First-principles data

With DFT (r2SCAN), we obtain for wolframite-type GaTaO4 an electron effective mass of 0.92 m0. With hybrid DFT (HSE06), we obtain for AuInGeSe4 (space group No. 82) an electron effective mass of 0.13 m0. With DFT (r2SCAN), we obtain for InScO3 (space group No. 160) an electron effective mass of 0.31 m0. With DFT (PBEsol), we obtain for Na2BaSrB2O6 (space group No. 8) (+2% biaxial strain in the (100) plane) an electron effective mass of 0.50 m0. Calculations on Mg2Zn2SSe3 (space group No. 160) (on the lattice of Cd2Zn2SSe3) with optB88-vdW yield an electron effective mass of 0.15 m0. With rSCAN, we obtain for CuGaSi2O6 (space group R3) (+2% biaxial strain in the (0001) plane) an electron effective mass of 0.36 m0. With DFT (LDA), we obtain for C6H14N4O6 (space group No. 14) (+1.5% biaxial strain in the (100) plane) (remark: doubtful) an electron effective mass of 7.45 m0. With DFT (r2SCAN), we obtain for BiAs3Se6 (space group P21/m) (+1.5% biaxial strain in the (001) plane) an electron effective mass of 0.23 m0. When BaTiO3 (P4mm) is measured, the electron mass is 6.5 m_e (n-type). Calculations on BaTiO3 (space group No. 38) (+4.5% shear strain between [010] and [100]) with DFT (PBEsol) yield an electron effective mass of 0.71 m0. With r2SCAN+rVV10, we obtain for Ge2H12B2N2 (space group No. 14) an electron effective mass of 0.74 m0. Calculations on SrCuSeF (space group No. 129) (-0.75% biaxial strain in the (001) plane) with DFT (LDA) yield an electron effective mass of 0.22 m0. With DFT (r2SCAN), we obtain for SiGe4 (space group No. 166) an electron effective mass of 0.05 m0. Calculations on BeO (space group No. 136) (+3% biaxial strain in the (100) plane, other dimensions held) with DFT (PBEsol) yield an electron effective mass of 0.54 m0. With DFT (PBEsol), we obtain for a 2D form of Sn4Se3Te (+1.5% biaxial strain in its plane) an electron effective mass of 0.12 m0. Calculations on LaAuO2 (space group No. 58) with DFT (PBEsol) yield an electron effective mass of 0.39 m0. Calculations on C14H12N2O4 (space group No. 2) (+1.6% biaxial strain in the (001) plane, other dimensions held) with r2SCAN+rVV10 (remark: doubtful) yield an electron effective mass of 3.39 m0. Calculations on LiZrRhSi (space group No. 216) with HSEsol (remark: doubtful) yield an electron effective mass of 0.81 m0. With DFT (r2SCAN), we obtain for CsYHgSe3 (space group No. 63) (+1.5% uniaxial strain along [010]) an electron effective mass of 0.27 m0. With optB86b-vdW, we obtain for Au4CoSn2S7 (space group No. 5) (remark: not the ground state; doubtful: the result may owe much to the strain of another method's geometry) an electron effective mass of 4.61 m0. Calculations on Al3GaS4F4 (space group P3m1) with GAM yield an electron effective mass of 0.40 m0. With hybrid DFT (HSE06), we obtain for Cd2HfTiO6 (space group No. 146) an electron effective mass of 0.74 m0. With DFT (r2SCAN), we obtain for CsBrF2 (space group No. 166) an electron effective mass of 1.27 m0. Calculations on Pb5GeO8 (space group P-1) with MVS yield an electron effective mass of 0.93 m0. With optB88-vdW, we obtain for Tl4MnSnF12 (space group No. 166) (remark: doubtful) an electron effective mass of 7.83 m0. Calculations on Rb3K2LiSb2 (space group No. 166) with DFT (PBEsol) yield an electron effective mass of 0.13 m0. Calculations on Na2CuAsO4 (space group No. 1) with DFT (r2SCAN) yield an electron effective mass of 0.51 m0. Calculations on W2MoSe4Te2 (space group No. 156) (+1.5% biaxial strain in the (0001) plane, other dimensions held) with TASK yield an electron effective mass of 0.42 m0. With DFT (PBEsol), we obtain for Ga4TaNb3O16 (space group No. 5) an electron effective mass of 1.07 m0. Calculations on MgCN2 (space group R-3m) (-1.5% biaxial strain in the (11-20) plane, other dimensions held) with hybrid DFT (HSE06) (remark: doubtful) yield an electron effective mass of 0.87 m0. When SiO2 (amorphous) is measured, the electron mass is 0.5 m_e (film, tunnelling effective mass, thermally grown thin oxide, Fowler-Nordheim tunnelling). With DFT (PBEsol), we obtain for keatite (SiO2) (+1.5% uniaxial strain along [001]) an electron effective mass of 0.54 m0. With LAK, we obtain for K2CN2 (space group C2/m) an electron effective mass of 0.67 m0. Calculations on CaBi2O6 (space group No. 162) (-1% biaxial strain in the (10-10) plane) with DFT (r2SCAN) yield an electron effective mass of 0.36 m0.